At the r²SCAN+rVV10 level, amorphous Zr70Ti30 oxide (remark: a learned potential made the glass; this method failed its lab check; its conductivities tend to be low) shows a Allen-Feldman thermal conductivity (100 K) of 0.502 W/(m K), a Allen-Feldman thermal conductivity (150 K) of 0.733 W/(m K), a Allen-Feldman thermal conductivity (200 K) of 0.899 W/(m K), a Allen-Feldman thermal conductivity (250 K) of 1.02 W/(m K), a Allen-Feldman thermal conductivity (400 K) of 1.20 W/(m K) and a Allen-Feldman thermal conductivity (500 K) of 1.25 W/(m K).